Simulation summary

Within HSE06 on r²SCAN geometries, an In atom (bonded to 6 O; 3.66 Å from the defect) at interstitial H (charge +1; as a hydroxyl; nearest metals Ga at 2.4 Å, In at 2.6 Å, Ga at 2.7 Å, Ga at 2.7 Å and In at 3.2 Å) in amorphous multicomponent oxide with In, Ga and Zn cations in a mole ratio of 3:2:1 (remark: such values missed their lab check, which had only other elements; a learned potential made the glass) is found to have an indium-115 quadrupolar coupling C_Q of -175 MHz.